{"compound": "W in place of one Rh atom 4.3 Å below the Rh(111) surface", "method": "rev-vdW-DF2", "W height above the topmost atoms of the clean surface [Å]": -4.33, "displacement Δr of W from its nominal lattice site [Å]": 0.01, "W–Rh NN distance [Å]": 2.66, "Bader effective charge of W [e]": 1.08, "largest atomic displacement in the host lattice [Å]": 0.05}
{"compound": "substitutional W at the Ni site 0.1 Å below the Ni/Si-terminated NiSi(010) surface", "system": "unit cell with b < a < c", "method": "rev-vdW-DF2", "W height above the topmost atoms of the clean surface [Å]": 0.24, "displacement Δr of W from its nominal lattice site [Å]": 0.49, "W–Si NN distance [Å]": 2.40, "W–Ni NN distance [Å]": 2.70, "Bader effective charge of W [e]": 0.12, "largest atomic displacement in the host lattice [Å]": 0.31}